Calculated properties

| Crystal | Space group | Functional | Fermi-level density of states [per eV per atom] |
|---|---|---|---|
| Pt5AgAs | P4/mmm, #123 | DFT (r2SCAN) | 0.65 |
| ordered Hf0.5Zr2.5In | Pbam, #55 | DFT (r2SCAN) | 0.71 |
| TaMoIr6 | P-6m2 | DFT (r2SCAN) | 0.44 |
| Y2MgPt4Al3 | P-4m2, #115 | DFT (r2SCAN) | 0.47 |
| half-Heusler YbPtSb | - | DFT (r2SCAN) | 1.65 |
| Mg3Rh4B2 | P2/m, #10 | DFT (r2SCAN) | 0.30 |
| Pd2VSe4 | C2/m | DFT (r2SCAN) | 0.52 |
| LaFe6Al6 | Immm | DFT (r2SCAN) | 0.49 |
| SmRhGe | Pnma | DFT (r2SCAN) | 0.50 |
| La8Ga2Sn | C2/m, #12 | DFT (r2SCAN) | 0.84 |
| Mg2Pd9Ag | P4/mmm | DFT (r2SCAN) | 0.90 |
| D03 LaMg3 | - | DFT (r2SCAN) | 0.47 |
| Zr8RhPd3 | P4/mmm | DFT (r2SCAN) | 0.71 |
| Zr4Ta2Ge3C3 | C2/c, #15 | DFT (r2SCAN) | 0.39 |
| MnAl10 | Fd-3m, #227 | DFT (r2SCAN) | 0.32 |
| Ni5Pt4Cu4 | I4/m, #87 | DFT (r2SCAN) | 0.88 |